Computed values

Crystal; Space group; System; Theory; Result
SrB2S4; Cc, monoclinic; substitutional chlorine on the sulfur site (site 2 of 4), substitution level 1/24; DFT-HSE06; substitution energy 1.64 eV
ZrTiSe4; P2/m; N substituting for Se (next to 2 Ti and 1 Zr), 1 in 16; DFT-r2SCAN; density of states within about 0.4 eV of the Fermi level 0.208 states/eV per atom